| crystal | space group | case | method | remark | result |
|---|---|---|---|---|---|
| L10 VIr | P4/mmm | (101) surface, 4.4 Å film | PBEsol | doubtful | near-Fermi-level density of states (DOS, window half-width ≈ 0.2 eV) 1.158 states/eV per atom |
| HfZrAsP(11-20) | R3m | 3.7 Å slab | LDA | - | near-Fermi-level density of states (DOS, window half-width ≈ 0.2 eV) 0.615 states/eV per atom |
| Ru$_4$RhPt$_3$(110) | P4mm | 9.5 Å slab | PBEsol | - | near-Fermi-level density of states (DOS, window half-width ≈ 0.2 eV) 1.286 states/eV per atom |
| Be2Zr | P6/mmm | (10-11) surface, 9.2 Å film | r²SCAN+D3(BJ) | - | near-Fermi-level density of states (DOS, window half-width ≈ 0.2 eV) 0.514 states/eV per atom |
| CoPtNi$_2$(100) | I4/mmm | 7.2 Å slab | HSE06 | - | near-Fermi-level density of states (DOS, window half-width ≈ 0.2 eV) 0.250 states/eV per atom; spin polarisation near the Fermi level -37.78 %; largest single-site spin moment (m$_{max}$) 2.346 μ_B |
| MnAl$_4$(110) | I4/m | 13.2 Å slab | TASK | - | near-Fermi-level density of states (DOS, window half-width ≈ 0.2 eV) 0.407 states/eV per atom; spin polarisation near the Fermi level -15.80 %; largest single-site spin moment (m$_{max}$) 3.366 μ_B |
| Sc$_5$SbTe$_4$(001) | I4/m | 8.7 Å slab | r2SCAN | - | near-Fermi-level density of states (DOS, window half-width ≈ 0.2 eV) 0.668 states/eV per atom |
| Ag$_7$Cu$_2$(10-11) | R-3 | 8.3 Å slab | vdW-DF2 | - | near-Fermi-level density of states (DOS, window half-width ≈ 0.2 eV) 0.274 states/eV per atom |